First-principles data

ZnFeF5 (space group P-1); r²SCAN+U; elastic constant (C44) 28.9 GPa; elastic constant (C55) 45.3 GPa; elastic constant (C66) 39.2 GPa; elastic constant (C14) -14.9 GPa; elastic constant (C15) 12.7 GPa; elastic constant (C16) -20.7 GPa
B6Co21Ge2 (space group #225); r2SCAN; electrons per atom (filled shells, B 2p) 2.8; band centre from the Fermi level (filled shells, B 2p) -4.67 eV
AgNpPb2S5 (space group #36); r²SCAN+rVV10; net moment 0.22 μB per atom
La2CuMnS5 (space group Cmc21); r2SCAN; electrons per atom (filled shells, La 5d) 1.8; electrons per atom (filled shells, La 4f) 0.2; band centre from the Fermi level (filled shells, La 4f) -2.14 eV; electrons per atom (filled shells, Cu 3d) 9.6; band centre from the Fermi level (filled shells, Cu 3d) -2.23 eV; electrons per atom (filled shells, Mn 3d) 5.3
Ba2PbB2S6 (space group C2/m); r²SCAN+rVV10 shifted to the HSE06 gap; refractive index at 589 nm (at 9° from c) 2.35; refractive index at 589 nm (nearly perpendicular to the bc plane) 2.57; refractive index at 589 nm (along b) 2.67
AtLuSe (space group #59); HSE06; calculated least direct gap 2.70 eV; calculated band gap with spin-orbit coupling 2.06 eV; calculated least direct gap with spin-orbit coupling 2.06 eV
GaMo2Ti3 (space group #65); r2SCAN; colour CIELAB (L*) 81; colour CIELAB (a*) 0.00; colour CIELAB (b*) 5; colour CIELAB (C*) 5
ZnBeS2 (space group Pna21); r²SCAN shifted to the HSE06 gap; onset of direct absorption at 1 per μm 4.89 eV; calculated onset above band gap 0.23 eV; onset of direct absorption at 10 per μm 5.38 eV; direct absorption at 589 nm 0.00 per μm; efficiency of an ideal solar cell 0.5 μm thick by direct absorption 0.0 %
Al4Ca2Pd3Pt (space group #115); r2SCAN; mean Bader basin volume (Ca) 13.8 Å³; mean Bader basin volume (Pd) 31.1 Å³; mean Bader basin volume (Pt) 30.2 Å³; mean Bader basin volume (Al) 9.4 Å³
AuCuGe2Y2 (space group #156); r2SCAN; energy of formation -0.83 eV per atom
Ba2CsO6Re (space group #148); r²SCAN+SOC; valence spin splitting 0.00 meV; valence spin splitting coefficient α 0.00 eV Å; conduction spin splitting 0.00 meV; conduction spin splitting coefficient α 0.00 eV Å
Ag4CaZn8 (space group #139); r2SCAN; bulk modulus 83 GPa
Ti2Sn3 (space group Cmce); r2SCAN; permittivity at 633 nm (ε1) 3.0; permittivity at 633 nm (ε2) 23
Cu6Sn2Sr (space group #123); r2SCAN; colour CIELAB (L*) 83; colour CIELAB (a*) -3; colour CIELAB (b*) 7; colour CIELAB (C*) 8
As3PSc8Se3 (space group #166); r2SCAN; field gradient Vzz (As) 1.44 ×10²¹ V/m²; field gradient's asymmetry (As) 0.58; quadrupole coupling size (As) 10.8 MHz; highest NQR line (As) 5.71 MHz; field gradient Vzz (P) -0.15 ×10²¹ V/m²; field gradient's asymmetry (P) 0.00
Cu5O13TlV3 (space group #2); r²SCAN+U; energy of formation -1.57 eV per atom
NaCl-type BrCu; r²SCAN+SOC; valence spin splitting 0.00 meV; valence spin splitting coefficient α 0.00 eV Å; conduction spin splitting 0.00 meV; conduction spin splitting coefficient α 0.00 eV Å
Mg2ZnIn2 (space group Amm2); r2SCAN; reflectance (450 nm) 85 %; reflectance (550 nm) 85 %; reflectance (633 nm) 82 %; reflectance (650 nm) 81 %
BaCu3F12Na4 (space group #204); r²SCAN+U; net moment 0.15 μB per atom
RhZnSn4 (space group I4/mcm); r2SCAN; colour CIELAB (L*) 85; colour CIELAB (a*) -2; colour CIELAB (b*) 2; colour CIELAB (C*) 3
AsCaMg2N (space group #123); r²SCAN shifted to the HSE06 gap; refractive index at 589 nm (across c) 3.23; refractive index at 589 nm (along c) 3.41
CsF6NpRb2 (space group #12); r²SCAN+U; energy of formation -3.37 eV per atom
Ba2InIrO6 (space group #12); r2SCAN; other spins edge below the valence band top 0.33 eV; other spins edge above the conduction band bottom 1.81 eV
BiCsSn (space group #186); r²SCAN+rVV10; gap slope with pressure -15.9 meV/GPa; calculated gap slope with log volume 0.36 eV; calculated least direct gap slope with log volume 0.04 eV; hydrostatic bulk modulus 22.6 GPa